DFT results

Crystal, Space group, System, Functional, Remark, Result
Ir3Si2 (iridium silicide), P-3m1, F at an interstitial site, DFT-r2SCAN, -, binding energy of a single interstitial F atom -0.93 eV; excess volume of the cell with one added F atom over the pristine cell 5.8 Å³; net cell magnetic moment change ΔM for one added F atom 0.00 μB
Ti3AlC4, Pm-3m, (100) surface, DFT-r2SCAN, "on the TiAlC2 side of (100), with the saddle 0.32 eV below the gas", activation barrier Ea for dissociative adsorption of H2O(g) calculated with the r2SCAN functional 0.00 eV
SrGeO4H2, I-42d, -, DFT-HSE06, -, E_form -1.9 eV per atom
Sr2CaP2 (strontium calcium phosphide), Pnma, elements: metals, DFT-r2SCAN, -, ΔE for the lowest-energy site swap of two unlike atoms -0.02 eV
Ba2ZnSb2 (barium zinc antimonide), Ibam, -, DFT-HSE06, -, computed smallest direct gap 1.02 eV; computed band gap with SOC 0.59 eV
La3CSb, P4/mbm, -, DFT-r2SCAN, -, E_form -0.7 eV per atom
CoIr8, I4/mmm, (211) surface, DFT-r2SCAN, -, γ_surf 2.8 J m⁻²
lanthanum yttrium oxide (LaYO3), Ibca, -, DFT-HSE06, -, net magnetization 0.0 Bohr magnetons per atom
ZrGe2O6, Pbcn, -, DFT-r2SCAN, -, shear modulus G 119 GPa; modulus of elasticity in tension 304 GPa
intermetallic Hf6Pd7Al16, Fm-3m, -, r2SCAN+rVV10, -, E_form -0.7 eV per atom
NiAs-type FeSb, P63/mmc, -, DFT-r2SCAN, -, shear modulus G 50 GPa; modulus of elasticity in tension 122 GPa
Ba2SrSc2O6 (barium strontium scandium oxide), I4/mmm, -, DFT-r2SCAN, -, density ρ 5.18 g/cm3; decomposition energy (negative if stable) -5 meV/atom; crystal binding energy relative to isolated atoms 6.16 eV per atom
Ag2In2TeS3, C2, -, r2SCAN+rVV10, -, net magnetization 0.0 Bohr magnetons per atom
AuZr23N12 (gold zirconium nitride), Pmm2, spin-unpolarized, DFT-r2SCAN, -, density ρ 7.03 g/cm3; crystal binding energy relative to isolated atoms 6.62 eV per atom; density of states at the Fermi level 0.401 per eV per atom
Nb5N6, P63/mcm, interstitial C, DFT-r2SCAN, -, net cell magnetic moment change ΔM for one added C atom 0.00 μB
MnPt2Se6, P-31m, -, r2SCAN+rVV10, -, mean atomic volume 21 Å^3/atom
rubidium metatitanate (Rb2TiO3), Cmce, -, DD-r2SCANH with spin-orbit coupling, -, DD-r²SCANH Eg(min. direct) − Eg(fundamental) 0.02 eV
TaVO4 (tantalum vanadium oxide), I41md, -, DFT-r2SCAN, -, magnetization 0.35 T; min(E_non-FM) − EFM 9.5 meV per magnetic atom
antiperovskite AlTi3N, -, compare: structure, RPBE against the same structure relaxed again, -, "E − E_ref (RPBE, ref: lower-energy structure in the trial report) 40 meV/atom"
AlB2-type ytterbium diboride, -, -, DFT-r2SCAN, the magnetic order is undecided, net magnetization 0.0 Bohr magnetons per atom
RbBi2Br7, P-1, -, r2SCAN+rVV10, -, bulk modulus 16 GPa
In17TcSe27 (indium technetium selenide), P1, -, r2SCAN+rVV10, the magnetic order is undecided, maximum local magnetic moment 1.57 μB; magnetization 0.00 T; min(E_non-FM) − EFM -1 meV per magnetic atom
intermetallic Y2IrGa3, Pmc21, -, r2SCAN+rVV10, -, density ρ 8.31 g/cm3; decomposition energy (negative if stable) 29 meV/atom; crystal binding energy relative to isolated atoms 5.07 eV per atom; density of states at the Fermi level 0.45 per eV per atom
Cu7Si2 (copper silicide), P-3m1, (10-10)-oriented surface, DFT-r2SCAN, -, adsorption energy of the undissociated H2O molecule with the r²SCAN meta-GGA -0.37 eV